{"formula": "initially bare Ru(0001), then modified (added O: 11.9 per nm²)", "case": "recoil ejection of O from the surface, kick along the outward normal to the O atom, which has 3 O-Ru bonds to the surface and is outermost, 0.76 nm² cell at 0 K, one trajectory after a recoil of 5.392 eV", "xc": "r2SCAN molecular dynamics", "magnetisation integrated within the O's atomic spheres at t = 7.06 fs [μ_B]": 0.00, "magnetisation integrated within the O's atomic spheres at t = 16.97 fs [μ_B]": 1.11, "magnetisation integrated within the O's atomic spheres at t = 32.61 fs [μ_B]": 1.38, "magnetisation integrated within the O's atomic spheres at t = 53.61 fs [μ_B]": 1.50}
{"formula": "fluorinated m-HfO2(-111) slab with F coverage of 18.3 nm⁻²", "case": "recoil ejection of O from the surface, O atom 2.94 Å below the topmost atom, with 4 O-Hf bonds to the surface, 18.95 eV recoil along the outward surface normal, 1.31 nm² cell, 0 K, single trajectory", "xc": "r2SCAN molecular dynamics", "magnetisation integrated within the O's atomic spheres at t = 3.61 fs [μ_B]": 0.00, "magnetisation integrated within the O's atomic spheres at t = 7.53 fs [μ_B]": 0.00, "magnetisation integrated within the O's atomic spheres at t = 11.42 fs [μ_B]": 0.27, "magnetisation integrated within the O's atomic spheres at t = 17.45 fs [μ_B]": 0.29, "magnetisation integrated within the O's atomic spheres at t = 24.92 fs [μ_B]": 1.03, "magnetisation integrated within the O's atomic spheres at t = 35.44 fs [μ_B]": 1.27}